Computed values

amorphous SiO2 surface with 4.1 fluorine atoms per square nanometer, etch step (*O)3SiF + CH3F(g) → (*O)2SiF2 + *OCH3 (CH3F breaking the Si-O back bond), at the silicon atom that originally has one 1.56 Å Si-F bond and 1.61, 1.62 and 1.64 Å Si-O bonds, losing the 1.61 Å bond, 1.45 nm² per cell by HSE06-D3(BJ)//r2SCAN+rVV10 with a ωB97M-V cluster correction (remark: not checked against measurements; one patch of a glass that a learned potential made; one site of one small amorphous model; the surface is metastable, as it has a lower form) => adsorption energy before reaction (negative if bound) -0.31 eV
Si(110), with one H on each top Si atom, etch step (*Si)(*SiH)2SiH + NF2(g) → (*Si)(*SiH)2Si• + NHF2(g) (NF2• taking H), 1.25 nm² cell by r2SCAN+rVV10 (remark: not checked against measurements) => adsorption energy before reaction (negative if bound) -0.13 eV, reaction energy (from the separated reactants to the separated products) 0.24 eV, reaction energy (from the separated reactants to the adsorbed products, before desorption) -0.01 eV, desorption energy of the gaseous product 0.25 eV